Task: estimate the r²SCAN+rVV10 result for a rhombohedral As2Te2Se(0001) slab [R-3m].
Answer: VBM depth below vacuum (semi-local functional) 4.82 eV and EA (semi-local DFT) 4.22 eV

Q: What does r²SCAN+rVV10 give for the (100) surface of Cd2SiO4 [Pnma] (atoms: as cut)?
A: The VBM depth below vacuum (semi-local functional) is 6.04 eV and the EA (semi-local DFT) is 3.78 eV.

Q: What does r²SCAN+rVV10 give for an orthorhombic MgB2C2(001) slab [Pnnm]?
A: The VBM depth below vacuum (semi-local functional) is 4.63 eV and the EA (semi-local DFT) is 3.13 eV.

Q: What does r²SCAN+rVV10 give for a trigonal Mg2In2S5(0001) slab [P-3m1]?
A: The VBM depth below vacuum (semi-local functional) is 5.99 eV and the EA (semi-local DFT) is 4.43 eV.